Simulation summary

formula	space group	system	theory	remark	result
slab model of the monoclinic HfO2 (010) surface (P21/c, free-standing, 6 cation layers)	-	26 Å² surface cell, 1 O swapped for NH on each of the top and bottom faces	r2SCAN+rVV10	not checked against measurements	mean bond length of NH bound to 2 cations (at the surface) 2.06 Å; mean Bader charge of NH bound to 2 cations (at the surface) -1.15 e; mean bond length of O bound to 2 cations (at the surface) 1.97 Å; mean Bader charge of O bound to 2 cations (at the surface) -1.25 e; mean bond length of O bound to 4 cations (at the surface) 2.21 Å; mean Bader charge of O bound to 4 cations (at the surface) -1.37 e
alpha-Al2O3	R-3c	C on O's site next to Ga on Al's site, charge -2, atom: Al with 3 O at 1.77 to 1.84 Å and 1 C at 1.99 Å, part of the defect	r2SCAN ΔSCF	such values missed their lab check, which had only other elements	core-level Al 2p binding-energy shift (relative to the perfect crystal) -1.47 eV; initial-state part of the Al 2p shift (relative to the perfect crystal) -1.24 eV; final-state (screening) part of the Al 2p shift (relative to the perfect crystal) -0.23 eV
bare TiN(100) slab	-	reaction RuO4 → RuO3* + O* at a full inhibitor layer of pyrrole (bound by pyrrole → C4H4N* + ½ H2; 3.9 per nm²), less one molecule per cell,, 1.78 nm² supercell	optB88-vdW//r2SCAN+rVV10	not checked against measurements; other bonds change too; the inhibitors move aside, over an unknown barrier	reaction energy (from the separated reactants to the adsorbed products) -6.95 eV
gas-phase reaction InBr3(C2H4) → InBr3 + C2H4	-	-	ωB97M(2)//PBE0-D3(BJ)	this method missed its lab check	bond dissociation enthalpy at 298 K 48.5 kJ/mol
elementary step NH3* + Cl* ⟶ NH2* + HCl* on Cl-precovered Rh(111) at 6.0 Cl per nm²	-	surface cell area 1.01 nm²	rev-vdW-DF2	-	N-H distance in the transition state (breaking bond) 1.65 Å; H-Cl distance in the transition state (forming bond) 1.42 Å; magnitude of the transition state's imaginary frequency (rigid slab) 432 cm-1; net Bader charge on the adsorbate in the transition state -0.22 e; zero-point correction to the forward barrier -0.19 eV
SiMe3Cl adsorbed on α-cristobalite SiO2(101) with 4.9 single silanols per nm²	-	coverage 0.61 per nm², intact	CCSD(T)-corrected RPA+rSE//r2SCAN+rVV10	not checked against measurements; the cluster correction is less sure than usual	adsorption energy (negative if bound) -0.47 eV
gas-phase F-loss channel [ZrF(OH)]⁺ → [Zr(OH)]⁺ + F	-	-	ωB97M-V//ωB97X-D3(BJ)	not checked against measurements	dissociation energy at 0 K 6.20 eV
initially clean Cu(111) surface with F at a coverage of 9.1 × 10¹⁴ cm⁻²	-	recoil ejection of CuF from the surface, kick along the outward normal to the group CuF as a whole with ligands that it shared with its neighbours, which has 9 Cu-Cu, 1 Cu-F and 2 F-Cu bonds to the surface and whose Cu lies 1.33 Å below the highest atom, 0.66 nm² cell at 0 K	PBEsol on r2SCAN geometries	the same calculation in r2SCAN missed its lab check on differences between elements' cohesive energies	frozen-atom removal energy (to take neutral CuF far away with every atom frozen) 4.97 eV
hydroxylated monoclinic ZrO2(-111) surface (4.5 bridging OH/nm²)	-	C atom (bonded to 2 H, O and C) of intact adsorbed EtOH, adsorbed at an areal density of 0.75/nm²	PBEsol ΔSCF on r2SCAN+rVV10 geometries	its lab check passed, but had no case like this; a bond of the surface opens	core-level C 1s binding energy (from the vacuum level of the adsorbate-free surface, calibrated to one measured line) 291.19 eV
F-covered Si(111) with one adatom bound to each topmost Si	-	etch step (*Si)2SiF2 + H2O(g) → (*Si)SiF2(OH) + *SiH (H2O breaking the Si-Si back bond; once the site has reacted with 1 F2), 1.15 nm² surface cell	RPBE//r2SCAN+rVV10	not checked against measurements; an adsorbed atom starts beneath the surface	adsorption energy before reaction (negative if bound) 0.09 eV; reaction energy (from the separated reactants to the product, at the best site found) -0.41 eV
low-density non-crystalline InGaZnO4 (mass density 5.53 g/cm³)	-	O atom (bonded to 2 In and 1 Zn at 1.86 to 2.06 Å), quenched sample no. 8, free of defects	r²SCAN	such values missed their lab check; a learned potential made the glass	quadrupole coupling C_Q of ¹⁷O 5.30 MHz; field-gradient asymmetry η 0.35
amorphous In2O3	-	In atom (bonded to 6 O; 3.78 Å from the defect) at an O vacancy holding two H (charge 0; as two H on metals; the missing O was bonded to 4 In; nearest metals In at 2.1 Å, In at 2.4 Å, In at 2.7 Å, In at 2.8 Å and In at 3.5 Å)	r²SCAN	such values missed their lab check, which had only other elements; a learned potential made the glass; includes a lasting rearrangement of the glass	quadrupole coupling C_Q of ¹¹⁵In 163 MHz; field-gradient asymmetry η 0.47